When Li2TiGeO5 (P4/nmm) (at 15 GPa) is calculated with HSE06 hybrid DFT, the calculated minimum vertical band gap is 5.936 eV. When ordered LiTa$_{0.5}$Nb$_{0.5}$O$_{3}$ (R3, #146) (at 5 GPa) is calculated with HSE06@PBE, the calculated minimum vertical band gap is 6.005 eV. We ran DFT-LDA on ClRe$_{3}$S$_{4}$ (P$\bar{1}$, #2) and found that its calculated minimum vertical band gap is 1.177 eV. We ran DFT (PBE) on HNa (Fm$\bar{3}$m, #225) and found that its calculated minimum vertical band gap is 4.620 eV.